Task: estimate the DFT (r2SCAN) result for Sc2Ir2Zn in Immm.
Answer: DOS(E_F) 0.51 per eV per atom

Task: estimate the DFT (r2SCAN) result for Mg2NbRh3 in P4/mmm.
Answer: magnitude of C_Q(Nb) 37.8 MHz and Nb NQR frequency ν_NQR (highest line) 6.31 MHz

Task: estimate the DFT (r2SCAN) result for ScHf4Rh5 in #123.
Answer: interband contribution to ε_2 at 3 eV 7.7 and interband contribution to ε_2 at 5 eV 13

Task: estimate the DFT (r2SCAN) result for Mg4Ag2ZnGa2 in #2.
Answer: principal component of the electric field gradient at the gallium site -6.03 ×10²¹ V/m², Ga-site field-gradient asymmetry parameter 0.22, magnitude of C_Q(Ga) 24.9 MHz and Ga NQR frequency ν_NQR (highest line) 12.6 MHz

Task: estimate the r²SCAN+U result for LiPbMnCl6 in #163.
Answer: computed band-gap energy 0.00 eV

Task: estimate the r²SCAN+rVV10 result for La4Sb2PN2 in #12.
Answer: second-order elastic constant C46 -2.5 GPa

Q: What does r²SCAN+rVV10 give for Ca(ClO4)2·4H2O in #2?
A: The CB effective mass m_e* at 19° from the a* direction is 0.57 m_0, the effective electron mass along a direction 16° from [010] is 0.59 m_0 and the electron effective mass at 9° from the normal to the ab plane is 0.62 m_0.

Task: estimate the DFT (r2SCAN) result for CaPt2InGe in #129.
Answer: per-atom electron population of the occupied Ge(4s) states 1.5, Ge 4s-band center vs. E_F (occupied states) -9.44 eV, per-atom electron population of the occupied Ge(4p) states 3.1 and Ge 4p-band center vs. E_F (occupied states) -4.08 eV

Task: estimate the DFT (r2SCAN) result for In2Al in #15.
Answer: width of the hyperbolic frequency range 0.00 eV and average interband dielectric loss factor ε″ over the 800–2500 nm band 87

Task: estimate the DFT (r2SCAN) result for AgScSnS3 in #63.
Answer: G-modulus 23.5 GPa, E 60.2 GPa, lateral contraction ratio ν 0.28, calculated density 4.52 g cm⁻³, bulk modulus under hydrostatic loading 38.0 GPa and universal anisotropy factor A_U 1.7

Task: estimate the r²SCAN+U result for MgFeTiO4 in #76.
Answer: average electron effective mass 1.70 m_0

Q: What does r²SCAN+rVV10 give for TlGe2Se4 in #8?
A: The principal component of the electric field gradient at the thallium site is 15.0 ×10²¹ V/m² and the Tl-site field-gradient asymmetry parameter is 0.72.

Task: estimate the DFT (r2SCAN) result for the 121Sb Mössbauer spectrum of ThRu4Sb12 in Im-3.
Answer: δ_IS (Sb, rel. to InSb) -0.19 mm/s, quadrupolar coupling constant at the Sb nucleus 8.72 mm/s, principal component of the electric field gradient at the antimony site -19.9 ×10²¹ V/m² and Sb-site field-gradient asymmetry parameter 0.32

Task: estimate the r²SCAN+rVV10 result for Rb2KSn2Cl7 in #12.
Answer: mean atomic volume 33.9 Å³ per atom

Task: estimate the DFT (r2SCAN) result for TaMo5 in Cmmm.
Answer: ε′(633 nm) 0.37 and imaginary permittivity ε″ at 633 nm 27

Q: What does DFT (r2SCAN) give for Ca3InGa in #63?
A: The average net Bader charge per Ca atom is 1.23 e, the average net Bader charge per In atom is -1.89 e and the average net Bader charge per Ga atom is -1.79 e.

Q: What does r²SCAN+rVV10 give for CsTlAsH in #156?
A: The mean atomic volume is 31.0 Å³ per atom.

Task: estimate the DFT (r2SCAN) result for MnFeNiSn in F-43m.
Answer: ⟨V_Bader⟩(Mn) 11.6 Å³, ⟨V_Bader⟩(Fe) 12.8 Å³, ⟨V_Bader⟩(Ni) 13.3 Å³ and ⟨V_Bader⟩(Sn) 17.1 Å³

Task: estimate the DFT (r2SCAN) result for Mn2PdCuSb2 in #160.
Answer: incompressibility 94 GPa

Q: What does DFT (r2SCAN) give for ScHf2 in #15?
A: The density of states at the Fermi level with spin-orbit coupling is 0.79 per eV per atom and the cohesive energy per atom with spin-orbit coupling (SOC) is 5.35 eV per atom.

Task: estimate the r²SCAN+rVV10 result for Cs4Ca3InBr12 in Im-3m.
Answer: E(VB) − E(VB−1) in the spin channel of the valence-band maximum 2.25 eV

Q: What does DFT (r2SCAN) give for LuAgPb in #189?
A: The ⟨V_Bader⟩(Lu) is 17.3 Å³, the ⟨V_Bader⟩(Ag) is 22.4 Å³ and the ⟨V_Bader⟩(Pb) is 31.0 Å³.

Q: What does DFT (r2SCAN) give for CoGa4Al in #140?
A: The unscreened plasma frequency is 2.90 eV, the Fermi velocity v_F (rms) is 3.61 ×10⁵ m/s, the electrical resistivity times electron MFP is 22.8 ×10⁻¹⁶ Ω m², the minimum plasma energy ħω_p is 2.76 eV, the largest intraband plasma frequency is 3.17 eV and the ρλ along the most favorable axis is 19.1 ×10⁻¹⁶ Ω m².

Q: What does r²SCAN+rVV10 give for Sr6N3HI2 in P-3m1?
A: The computed band-gap energy is 2.23 eV.

Q: What does DFT (r2SCAN) give for Ca4Pu3TiN8 in #166?
A: The first-neighbor distance r(Ti–N) is 2.23 Å, the first-neighbor distance r(Pu–N) is 2.34 Å and the first-neighbor distance r(Ca–N) is 2.51 Å.

Task: estimate the r²SCAN+rVV10 shifted to the HSE06 gap result for CsK2MgBr5 in #71.
Answer: n (E ∥ a, λ = 589 nm) 1.72, real part of the refractive index for E ∥ b at 589 nm 1.71 and refractive index at 589 nm for light polarized along c 1.72

Q: What does r²SCAN+rVV10 shifted to the HSE06 gap give for C18H12Br2 in P21/c?
A: The computed E_onset − E_g is 0.12 eV, the optical absorption edge at 10 μm⁻¹ (direct transitions only) is 2.60 eV, the direct-transition absorption coefficient α(589 nm) is 0.00 per μm and the η_max of an ideal 0.5 μm thick solar cell (direct transitions only) is 15.8 %.

Q: What does r²SCAN+rVV10 give for In15GaBi4 in #123?
A: The ε′(633 nm) is -29 and the imaginary permittivity ε″ at 633 nm is 24.

Task: estimate the DFT (r2SCAN) result for HfZrPd4In2 in #187.
Answer: average interband dielectric loss factor ε″ over the 800–2500 nm band 22

Q: What does r²SCAN+rVV10 give for K2LiLuBi2 in Ibam?
A: The first-neighbor distance r(Lu–Bi) is 3.01 Å, the first-neighbor distance r(Li–Bi) is 3.04 Å and the first-neighbor distance r(K–Bi) is 3.60 Å.

Q: What does DFT (r2SCAN) give for La2VIr3P4 in #115?
A: The average net Bader charge per La atom is 1.59 e, the average net Bader charge per V atom is 1.03 e, the average net Bader charge per Ir atom is -0.73 e and the average net Bader charge per P atom is -0.50 e.

Q: What does DFT (r2SCAN) give for C15 Laves phase BaPd2 in Fd-3m?
A: The lightness (L*) is 77, the CIE a* is 0.00, the colour coordinate b* is 5 and the C*_ab is 5.